DFT results

According to DFT-LDA, a (100)-oriented surface of KNi2Sb2P2 (Immm, No. 71) (15.7 Å thin film) (remark: doubtful: it includes the strain energy of another functional's geometry) has a surface energy of 0.96 J/m².
At the HSE level, a (001)-oriented surface of Pd8AuZn2 (C2/m, No. 12) (11.8 Å thin film) (remark: doubtful: it includes the strain energy of another functional's geometry) shows a surface energy of 1.54 J/m².
At the DFT-LDA level, a (110)-oriented surface of ScPtAgIn (F-43m, No. 216) (11.6 Å thin film) (remark: doubtful: it includes the strain energy of another functional's geometry) shows a surface energy of 1.37 J/m².
At the HSE level, a (010)-oriented surface of Nb3As2P (Imm2, No. 44) (5.1 Å thin film) (remark: doubtful: it includes the strain energy of another functional's geometry) shows a surface energy of 2.83 J/m².
According to r2SCAN+SOC, a (0001)-oriented surface of Ta4Nb3 (R-3m, No. 166) (19.8 Å thin film) has a surface energy of 2.88 J/m².
At the r2SCAN+rVV10 level, a (110)-oriented surface of HgZnTe2 (I-42d, No. 122) (11.1 Å thin film) shows a surface energy of 0.35 J/m².
According to HSE, a (10-10)-oriented surface of Sc6IrAs2 (P-62m, No. 189) (6.3 Å thin film) (remark: doubtful: it includes the strain energy of another functional's geometry) has a surface energy of 0.91 J/m².
At the GGA-PBEsol level, the (100) surface of AlBN2 (P-4m2) (4.2 Å film) shows a surface energy of 2.49 J/m².
According to r2SCAN+SOC, the (11-20) surface of La2GaAl2Ge (P-6m2) (4.3 Å film) (remark: doubtful: it includes the strain energy of another functional's geometry) has a surface energy of 1.21 J/m².
At the PET-OMat-S (machine-learned potential) level, the (100) surface of PtAu4Ag4 (I4/mmm) (8.5 Å film) shows a surface energy of 0.93 J/m².
According to r²SCAN, the (001) surface of TaGe (P213) (12.7 Å film) has a surface energy of 2.00 J/m².
At the EAM (force field) level, the (110) surface of AuCu4 (I4/m) (16.5 Å film) shows a surface energy of 1.64 J/m². Experimentally, Cu0.8Au0.2 (alloy) has a mean surface energy of 1.16 J/m² (1123 K).
According to GGA-PBEsol, a (10-10)-oriented surface of LiYCu2P2 (P-3m1, No. 164) (3.4 Å thin film) has a surface energy of 1.72 J/m².
According to GGA-PBEsol, a (110)-oriented surface of Ca3ZrPd4 (P4/mmm, No. 123) (12.0 Å thin film) has a surface energy of 0.95 J/m².
At the r²SCAN level, a (110)-oriented surface of Ti3Pd2 (P4/mmm, No. 123) (6.0 Å thin film) shows a surface energy of 1.85 J/m².
At the GGA-PBEsol level, the (010) surface of SbAlTe3 (P21/m) (8.1 Å film) shows a surface energy of 0.13 J/m².
At the PBEsol+D3(BJ) level, a (110)-oriented surface of cubic double perovskite Cs2KInCl6 (7.7 Å thin film) (remark: doubtful: it includes the strain energy of another functional's geometry) shows a surface energy of 0.27 J/m².
According to SevenNet-0 (machine-learned potential), the (100) surface of SrAg5In (I-4m2) (10.8 Å film) has a surface energy of 0.66 J/m².
According to BLYP, a (11-20)-oriented surface of AlB2-type TaB2 (6.2 Å thin film) (remark: doubtful: it includes the strain energy of another functional's geometry) has a surface energy of 1.48 J/m².
At the MS-B86bl level, a (110)-oriented surface of TiWB2 (Amm2, No. 38) (5.5 Å thin film) (remark: doubtful: it includes the strain energy of another functional's geometry) shows a surface energy of 3.32 J/m².
According to PET-OMat-S (machine-learned potential), the (110) surface of Ca2Pd2In3 (C2/m) (8.0 Å film) has a surface energy of 0.84 J/m².
At the r²SCAN level, a (010)-oriented surface of SrLaAgSe3 (P2_1/m, No. 11) (8.5 Å thin film) (remark: doubtful: it includes the strain energy of another functional's geometry) shows a surface energy of 0.74 J/m².
According to r²SCAN, a (100)-oriented surface of CeNi2P2 (I4/mmm, No. 139) (5.8 Å thin film) (remark: doubtful: it includes the strain energy of another functional's geometry) has a surface energy of 1.62 J/m².
According to DFT-LDA, a (11-20)-oriented surface of CsYSnCl6 (P312, No. 149) (10.8 Å thin film) (remark: doubtful: it includes the strain energy of another functional's geometry) has a surface energy of 0.24 J/m².